[PBEsol] MgZnS2 (P3m1): calculated band gap = 2.39 eV